Task: estimate the DFT-LDA result for a (0001)-oriented surface of ilmenite lithium niobate (4.7 Å thick) (remark: doubtful: it includes the strain energy of another functional's geometry).
Answer: surface energy 0.36 J/m²

Task: estimate the GGA-PBE result for a slab cut parallel to the (11$\bar{2}$0) plane of yttrium orthoaluminate (film thickness ~11 Å, plane indexed on the ordered lattice, Se replacing the outermost O atoms).
Answer: electron affinity 4.23 eV

Q: What does PBE+D3(BJ) give for an atomically thin sheet of orthorhombic tungsten ditelluride (3-layer-thick film)?
A: The cleavage energy is 0.59 J/m².

Task: estimate the optB86b-vdW result for an atomically thin sheet of ordered Hf$_{0.25}$Zr$_{0.5}$Ti$_{0.25}$S$_{2}$ (Amm2) (2-layer-thick film) (remark: doubtful).
Answer: ionization energy 6.52 eV

Q: What does r²SCAN give for a neutral vacancy on the indium sublattice (site 2 of 5) in ordered InP$_{0.4}$As$_{0.2}$Sb$_{0.4}$ (P1) (30-atom simulation cell, with respect to the elemental phases)?
A: The formation energy is 2.91 eV.

Q: What does GGA-PBE give for an atomically thin sheet of ordered Sn$_{0.5}$Si$_{0.25}$Ge$_{0.25}$Se$_{0.5}$S$_{1.5}$?
A: The energy of mixing from Sn2SiGeSe8 and Sn2SiGeS8 as such sheets is 0.636 meV/atom.

Task: estimate the GGA-PBE result for substitutional arsenic on the selenium site in ordered PbS$_{0.75}$Se$_{0.25}$ (I4/mmm) (1 of 4 replaced) (remark: doubtful).
Answer: net spin moment of the cell 0.204 μB and largest spin moment on one atom 0.037 μB

Task: estimate the r²SCAN result for P substituting for B (site 2 of 3) in hP12-WB2 (P63/mmc) (1 in 32).
Answer: density of states within about 0.4 eV of the Fermi level 0.279 states/eV per atom